We ran BEEF-vdW on yttrium on the tantalum site (Y(Ta)) in β-ditantalum nitride (1 out of 18) and found that its density of states within about 0.4 eV of the Fermi level is 0.318 states/eV per atom. When calcium on the barium site (Ca(Ba)) (6-fold site) in rhombohedral barium chromate(V) in #166 (1 out of 6) is calculated with HSE12s, the net spin moment of the cell is 4 μB and the largest spin moment on one atom is 0.883 μB.